Calculations on rock-salt SiC with r2SCAN (remark: doubtful: it includes the strain energy of another functional's geometry) yield a relative total energy (R3m phase taken as zero) of 834.4 meV atom⁻¹.